Simulation summary

compound	space group	expt.	functional	result
PaAu2Pb	Fm-3m	-	DFT (PBE)	density ρ 15.01 g cm⁻³; decomposition energy (negative if stable) 100 meV atom⁻¹; cohesive energy 4.29 eV atom⁻¹; DOS at E_F 1.42 per eV per atom
EuPb2As2	P-3m1	-	DFT (PBE)	density ρ 7.60 g cm⁻³; decomposition energy (negative if stable) -52 meV atom⁻¹; cohesive energy 3.32 eV atom⁻¹; DOS at E_F 0.24 per eV per atom
LiF	Fm-3m	density 2.64 g/cm³ (NaCl type), cohesive energy 849 kJ/mol (enthalpy of atomization)	DFT (r2SCAN)	density ρ 2.71 g cm⁻³; decomposition energy (negative if stable) -764 meV atom⁻¹; cohesive energy 4.40 eV atom⁻¹
WC-type MoN	P-6m2	MoN (phase not stated): density 9.18 g/cm³	r2SCAN+rVV10	density ρ 9.11 g cm⁻³; decomposition energy (negative if stable) 129 meV atom⁻¹; cohesive energy 5.88 eV atom⁻¹; DOS at E_F 0.52 per eV per atom
BaAuGe3	I4mm	-	r2SCAN+rVV10	density ρ 8.19 g cm⁻³; decomposition energy (negative if stable) -15 meV atom⁻¹; cohesive energy 4.14 eV atom⁻¹; DOS at E_F 0.23 per eV per atom
CsLi2Pt6	P-62m	-	DFT (PBE)	density ρ 10.97 g cm⁻³; decomposition energy (negative if stable) 33 meV atom⁻¹; cohesive energy 4.47 eV atom⁻¹; DOS at E_F 0.65 per eV per atom
K2MgAs2O7	P-42_1m	-	DFT (r2SCAN)	density ρ 3.10 g cm⁻³; decomposition energy (negative if stable) -3 meV atom⁻¹; cohesive energy 4.38 eV atom⁻¹
Mg6Zr2H	P3m1	-	DFT (r2SCAN)	density ρ 2.94 g cm⁻³; cohesive energy 2.72 eV atom⁻¹; DOS at E_F 0.489 per eV per atom
Pt13Cu2Zn5	P2/m	-	DFT (r2SCAN)	density ρ 17.22 g cm⁻³; decomposition energy (negative if stable) 29 meV atom⁻¹; cohesive energy 4.81 eV atom⁻¹; DOS at E_F 0.57 per eV per atom
LuCoNi	Imma	-	DFT (r2SCAN)	density ρ 11.19 g cm⁻³; decomposition energy (negative if stable) 37 meV atom⁻¹; cohesive energy 4.88 eV atom⁻¹; DOS at E_F 0.73 per eV per atom
barium chromate (BaCrO4)	I-42m	BaCrO4 (orthorhombic, Pnma): density 4.49 g/cm³	r2SCAN+rVV10	density ρ 4.10 g cm⁻³; decomposition energy (negative if stable) 61 meV atom⁻¹; cohesive energy 5.46 eV atom⁻¹
CsTaNbS4	Cmm2	-	DFT (r2SCAN)	density ρ 5.12 g cm⁻³; decomposition energy (negative if stable) -14 meV atom⁻¹; cohesive energy 5.28 eV atom⁻¹; DOS at E_F 0.34 per eV per atom
chalcopyrite lithium indium telluride	-	density 4.87 g/cm³ (tetragonal)	r2SCAN+rVV10	density ρ 4.79 g cm⁻³; decomposition energy (negative if stable) -46 meV atom⁻¹; cohesive energy 3.07 eV atom⁻¹
Zr3Cu4Ge4	Immm	-	DFT (r2SCAN)	density ρ 7.86 g cm⁻³; decomposition energy (negative if stable) 11 meV atom⁻¹; cohesive energy 4.90 eV atom⁻¹; DOS at E_F 0.44 per eV per atom
K2HgO2	I4/mmm	-	r2SCAN+rVV10	density ρ 5.00 g cm⁻³; decomposition energy (negative if stable) -220 meV atom⁻¹; cohesive energy 2.88 eV atom⁻¹
Ba6Sb4O9	P3m1	-	DFT (r2SCAN)	density ρ 5.46 g cm⁻³; decomposition energy (negative if stable) 88 meV atom⁻¹; cohesive energy 4.72 eV atom⁻¹
BaLuPt2	Pmn2_1	-	DFT (r2SCAN)	density ρ 11.70 g cm⁻³; decomposition energy (negative if stable) 60 meV atom⁻¹; cohesive energy 5.51 eV atom⁻¹; DOS at E_F 0.53 per eV per atom
Ba2ZnAs2	Ibam	-	r2SCAN+rVV10	density ρ 5.39 g cm⁻³; decomposition energy (negative if stable) -57 meV atom⁻¹; cohesive energy 3.62 eV atom⁻¹
InTaS2	R-3m	-	DFT (r2SCAN)	density ρ 6.93 g cm⁻³; decomposition energy (negative if stable) 107 meV atom⁻¹; cohesive energy 4.97 eV atom⁻¹; DOS at E_F 0.39 per eV per atom
Ca2BiVO6	Cmc2_1	-	DFT (r2SCAN)	density ρ 4.93 g cm⁻³; decomposition energy (negative if stable) -40 meV atom⁻¹; cohesive energy 5.52 eV atom⁻¹
LiSrPtSb	F-43m	-	DFT (r2SCAN)	density ρ 8.12 g cm⁻³; decomposition energy (negative if stable) 263 meV atom⁻¹; cohesive energy 3.63 eV atom⁻¹; DOS at E_F 0.02 per eV per atom
Rb2LiAlCl6	Fm-3m	-	r2SCAN+rVV10	density ρ 2.97 g cm⁻³; decomposition energy (negative if stable) 1 meV atom⁻¹; cohesive energy 3.62 eV atom⁻¹
scandium niobate (ScNbO4)	I-4	-	DFT (r2SCAN)	density ρ 4.68 g cm⁻³; decomposition energy (negative if stable) 37 meV atom⁻¹; cohesive energy 6.96 eV atom⁻¹
Ba2CaCrO6	Fm-3m	-	r2SCAN+U	density ρ 5.56 g cm⁻³; decomposition energy (negative if stable) 98 meV atom⁻¹